{"compound": "4H-silicon carbide", "system": "Si vacancy neighboring a Mg-on-Si substitution, on the quasi-cubic site of Si and the quasi-cubic site of Si, net spin 0 μB at charge 0 and 1 μB at charge -1, in a metastable form at charge -1", "method": "r²SCAN + one-dimensional multiphonon theory with HSE06 coupling", "remark": "the same atoms are lower as another defect; the spin is unsure; may be a broken-symmetry spin state; from an extrapolated curve; other routes probably dominate; such values missed their lab check badly, and real capture can be far faster", "direct NMP hole capture cross section, 300 K, charge state -1 [cm²]": 1.9e-18}
{"compound": "antiferrodistortive STO", "system": "Cu-on-Ti substitution, net spin 1 μB at charge +2 and 0 μB at charge +1", "method": "HSE06 + one-dimensional multiphonon theory", "remark": "a lower electronic state was found; depends on the cell's size; may include a distortion of the host itself; from an extrapolated curve; other routes probably dominate; such values missed their lab check badly, and real capture can be far faster", "electron capture cross section by direct multiphonon emission at 300 K for the defect in charge state +2 [cm²]": 2.9e-18, "electron capture cross section by direct multiphonon emission at 150 K for the defect in charge state +2 [cm²]": 7.1e-19, "electron capture cross section by direct multiphonon emission at 450 K for the defect in charge state +2 [cm²]": 9.7e-18, "C_n (300 K, direct multiphonon capture, defect charge q = +2 before capture) [cm³/s]": 3.3e-11, "activation energy of the electron capture cross-section near 300 K, charge state +2 [eV]": 0.07}